At the hybrid DFT (HSE06) level, Sr2PdAl2Ga (space group P-6m2) shows an aggregate shear-wave velocity V_S of 2.262 km s⁻¹ and an elastic Debye temperature θ_D of 254.2 K.
According to DFT (PBEsol), orthorhombic Sc2HfO5 (space group Cmcm) has an aggregate shear-wave velocity V_S of 3.466 km s⁻¹ and an elastic Debye temperature θ_D of 488.7 K.